We ran LDA on r2SCAN+rVV10 geometries on a free-standing (011) film of 8 cation layers cut from polar orthorhombic (Pca21) ZrO2 (polar axis c, at +1.5% biaxial strain, with 1 × (OH⁻ added on the positive face and H⁺ added on the negative face) per 39 Å² cell) (remark: not checked against measurements; sensitive to the arrangement of H) and found that its vacuum level difference between the polar faces (positive minus negative) is 1.20 eV.